Computed values

With DFT-PBEsol, we obtain for tetragonal ordered Cs0.5Li0.5I (P4/nmm) (uniaxial strain ∥ [001]: -3%) a wavenumber of the lowest-lying optical phonon at the Brillouin zone centre (negative if imaginary) of 20.66 cm-1, an average ε∞ of 3.445, a direction-averaged n(0) of 1.856 and a linear birefringence (e-ray index minus o-ray index) of -0.032.

Calculations on tetragonal ordered ZnSe0.8Te0.2 (I-4m2) with DFT-PBEsol yield a wavenumber of the lowest-lying optical phonon at the Brillouin zone centre (negative if imaginary) of 45.87 cm-1.

Calculations on Rb2NaLiSe2 (P-4m2) with PET-MAD-S 1.6 (machine-learned potential) yield a wavenumber of the lowest-lying optical phonon at the Brillouin zone centre (negative if imaginary) of 57.90 cm-1, an average κL at 300 K of 1.045 W/mK, a κ_lat ⊥ c at 300 K of 1.148 W/mK, a c-axis component of the lattice thermal conductivity tensor at 300 K of 0.840 W/mK and an orientation-averaged phonon thermal conductivity at 300 K for isotopically pure material of 1.051 W/mK.

With DFT-HSE06, we obtain for α-WC (uniaxial strain ∥ [0001]: +0.8%) a wavenumber of the lowest-lying optical phonon at the Brillouin zone centre (negative if imaginary) of 574.7 cm-1.

Calculations on orthorhombic GaRuMg (Pmmm) with DFT-HSE06 yield a wavenumber of the lowest-lying optical phonon at the Brillouin zone centre (negative if imaginary) of 153.8 cm-1.

Calculations on InGa3Sb3As (Pmm2) (+1.5% uniaxial strain along [100]) with MACE-MPA-0 (machine-learned potential) yield a wavenumber of the lowest-lying optical phonon at the Brillouin zone centre (negative if imaginary) of 45.00 cm-1.

With PET-OMat-S (machine-learned potential), we obtain for monoclinic Bi2Ni (C2/m) (uniaxial strain ∥ [001]: +2.4%) a wavenumber of the lowest-lying optical phonon at the Brillouin zone centre (negative if imaginary) of 52.12 cm-1.

With DFT-r2SCAN, we obtain for monoclinic SnCdCu2SSe3 (Cm) (+3% strain along the [010] axis, no transverse cell relaxation) a wavenumber of the lowest-lying optical phonon at the Brillouin zone centre (negative if imaginary) of 52.21 cm-1.